Computed values

r²SCAN+D4 gives the (001) surface plane of HfNI (Pmmn) a VBM depth below vacuum of 6.0 eV.
r²SCAN+rVV10 predicts that the (001) surface of Cs2Cd2O3 (C2/m) has a VBM depth below vacuum of 3.0 eV.
r2SCAN predicts that the (001) surface plane of Ruddlesden-Popper HfSr2O4 (I4/mmm) has a VBM depth below vacuum of 4.5 eV.
r²SCAN+rVV10 gives the (0001) surface plane of Ce4Li2N4Se3 (R-3m) a VBM depth below vacuum of 3.9 eV.
r²SCAN+rVV10 predicts that the (100) surface of LiZnVS4 (I-4) has a VBM depth below vacuum of 6.5 eV.
PBE predicts that the (10-11) surface plane of Pa2O5 (R-3m) has a VBM depth below vacuum of 6.8 eV.
r²SCAN+rVV10 gives the (001) surface plane of Th5O8Te2 (I4/mmm) a VBM depth below vacuum of 6.0 eV.
r²SCAN+rVV10 predicts that the (0001) surface plane of CdI2-type MgI2 (P-3m1) has a VBM depth below vacuum of 6.7 eV.
r²SCAN+rVV10 gives the (110) surface of ZnCN2 (I-42d) a VBM depth below vacuum of 6.3 eV.
r²SCAN+rVV10 predicts that the (010) surface plane of SnIn3Cl5 (Pc) has a VBM depth below vacuum of 5.4 eV.
r²SCAN+rVV10 gives the (001) surface plane of ScSeCl (Pmmn) a VBM depth below vacuum of 6.3 eV.
r²SCAN+rVV10 gives the (100) surface plane of LaBSe3 (P21/c) a VBM depth below vacuum of 6.3 eV.
r²SCAN+rVV10 gives the (100) surface of BaIn2SiSe6 (I422) a VBM depth below vacuum of 5.6 eV.
r²SCAN+D4 gives the (001) surface plane of tetragonal YOCl a VBM depth below vacuum of 7.8 eV.
r2SCAN gives the (110) surface plane of Al2ScN3 (Cmc21) a VBM depth below vacuum of 4.5 eV.
r2SCAN gives the (11-20) surface of Nd3YTi4O14 (R-3m) (remark: 4f levels left out) a VBM depth below vacuum of 5.9 eV.
vdW-DF-cx gives the (0001) surface of Rb2Sn2O3 (R-3m) a VBM depth below vacuum of 2.8 eV.
r2SCAN predicts that the (11-20) surface plane of MoB2P4 (R3m) has a VBM depth below vacuum of 4.8 eV.
r2SCAN predicts that the (111) surface of Na3ScF6 (Fm-3m) has a VBM depth below vacuum of 7.7 eV.
r²SCAN+rVV10 gives the (100) surface plane of AuRaAs (Cmcm) a VBM depth below vacuum of 3.7 eV.
r²SCAN+rVV10 gives the (001) surface plane of SrRaSbH (P4/nmm) a VBM depth below vacuum of 2.4 eV.
PBE gives the (001) surface of příbramite (CuSbSe2) (Pnma) a VBM depth below vacuum of 5.3 eV. When CuSbSe2 (Pnma) is measured, the ionisation energy is 4.88 eV (hydrazine solution-processed film).
r²SCAN+rVV10 predicts that the (001) surface plane of BaLi2I4 (P4/nbm) has a VBM depth below vacuum of 5.9 eV.
optB86b-vdW predicts that the (001) surface plane of Pb2TlO2Cl3 (C2/m) has a VBM depth below vacuum of 7.3 eV.